- NaLiO2 in P3m1: DFT (r2SCAN) ΔH_f -1.3 eV per atom
- rhombohedral Sb, under biaxial strain of -1.5% in the (10-10) plane: PET-OMat-S (machine-learned potential) strain energy E_s 2.215 meV/atom, mean in-plane stress σ_∥ (positive = tensile) -0.768 GPa